According to PBEsol, Al replacing Zn (Al_Zn) (6-fold site) in SrZn2 (space group P6_3/mmc, hexagonal) (site fraction 1/24) has a ΔE_sub of -0.24 eV.

At the AK13 level, Bi replacing Se (Bi_Se) in Ag2BInSe4 (space group I-4, tetragonal) (site fraction 1/16) shows a net spin magnetisation per cell of 1 μB.

At the HSE06 level, a (10-10) surface slab of Cl3CoK (thickness t ≈ 12 Å (ordered-cell indices), Na substitution at the outermost K sites) (remark: doubtful) shows an electron affinity χ of 3.33 eV.

At the HSE06 level, the (10-10) surface of YRh4Ga2Al (space group R-3m) (5.0 Å film) shows a calculated electronic band gap of 0.00 eV.

At the HISS+SOC level, a NbRuTa2(110) slab (space group Fm-3m, cubic) (13.5 Å thick layer) shows a vacuum work function of 4.64 eV.

According to r2SCAN+D3(BJ), a neutral Se monovacancy (V_Se) (site 2 of 2) in Pt3S2Se2Te2 (space group Cm, monoclinic) (36-atom simulation cell, with respect to the elemental phases) has an energy of formation of 1.93 eV.

At the HSE06 level, a GeMnY(101) slab (space group P4/nmm, tetragonal) (10.3 Å thick layer) shows a N(E) within ~0.2 eV of EF of 0.326 states/eV per atom, a spin polarisation in the vicinity of the Fermi level of -17.84 % and a maximum site-projected spin moment of 3.914 μB.

At the LDA level, Mg replacing Co (Mg_Co) in Co3Si (space group P6_3/mmc, hexagonal) (site fraction 1/18) (remark: doubtful: it includes the strain energy of another functional's geometry) shows a ΔE_sub of 1.09 eV.

According to HSE06, SnMoO4 (space group I41md) (remark: not the ground state) has a net magnetization of 0.33 Bohr magnetons per atom.

At the PBEsol level, a neutral Pb monovacancy (V_Pb) in HfO6Pb2Ru (space group I4/m, tetragonal) (periodic cell with 30 atoms) shows a N(E) within ~0.4 eV of EF of 0.301 states/eV per atom, a spin polarisation in the vicinity of the Fermi level of -3.97 %, a net spin magnetisation per cell of 7.762 μB and a maximum site-projected spin moment of 1.425 μB.

At the r²SCAN level, a Cs2F4V(100) slab (space group I4/mmm, tetragonal) (10.6 Å thick layer) (remark: not the ground state) shows an ionisation energy of 1.39 eV.

According to PBEsol, a neutral Nb vacancy in LaHfNbN3 (space group P21/m) (24-atom cell) has a N(E) within ~0.4 eV of EF of 0.285 states/eV per atom.

According to HSE06, a hexagonal H3LaO3(0001) slab (5.7 Å thick layer) has a height difference between the highest and lowest nuclei in the film of 5.026 Å and a shortest interatomic distance of 0.958 Å.

According to PET-OMat-S (machine-learned potential), Sn replacing S (Sn_S) in germanium disulfide (space group P4_2/nmc, tetragonal) (site fraction 1/16) (remark: doubtful: it includes the strain energy of another functional's geometry) has a ΔE_sub of 0.78 eV.

At the PBEsol level, a (001) film of VPd (about 12 Å thick, with Co for the outermost Pd) shows a vacuum work function of 4.68 eV.

At the rVV10 level, Ta replacing Pu (Ta_Pu) in GaNiPu (space group P31m, trigonal) (site fraction 1/9) (remark: not the ground state) shows a N(E) within ~0.4 eV of EF of 1.799 states/eV per atom, a spin polarisation in the vicinity of the Fermi level of 68.80 %, a net spin magnetisation per cell of 38.93 μB and a maximum site-projected spin moment of 4.930 μB.

At the SevenNet-0 (machine-learned potential) level, Ba2Pd6GeAs (space group R-3m) shows an elastic constant C44 of 30.48 GPa, a Hill-averaged Poisson ratio of 0.359, a longitudinal sound speed in the polycrystalline material of 3.885 km/s, a transverse sound velocity vt of the polycrystalline aggregate of 1.822 km/s and a θD from elastic constants of 216.3 K.

According to HSE06, a neutral native C interstitial (C_i) in C3V4 (space group Cmmm, orthorhombic) (periodic cell with 28 atoms) has a N(E) within ~0.4 eV of EF of 0.385 states/eV per atom.

At the HSE06 level, a nanosheet of Br4CrLi (space group P2/m, monoclinic) (thickness 1 layer) shows an ionisation energy of 7.29 eV.

According to PBEsol, Cu replacing Nb (Cu_Nb) in calcium pyroniobate (space group Fd-3m, cubic) (site fraction 1/8) (remark: doubtful: the moment doesn't fit the electron count, so bands are partly filled on this k-mesh) has a net spin magnetisation per cell of 0.708 μB and a maximum site-projected spin moment of 0.192 μB.

At the r²SCAN level, Ag replacing Zn (Ag_Zn) in Al3Ru2Zn (space group P4/mmm, tetragonal) (site fraction 1/4) shows a unit-cell edge length a of 3.094 Å, a cell parameter along the c axis of 8.643 Å, an average distance from the dopant site to its 10 nearest neighbors of 2.736 Å and a volumetric strain based on volume per atom of 0.834 %.

According to PBEsol, a SiTiZr(001) slab (space group I4/mmm, tetragonal) (14.7 Å thick layer) has a vacuum work function of 3.30 eV.

According to rVV10, a sheet of Sb4S3Te3 (space group P2/m) (2 layers) has a cleavage energy Ecl of 0.40 J m⁻².

According to r²SCAN, BaH5RhSr (space group Imm2, orthorhombic) has a volume per atom of 15.0 Å³/atom.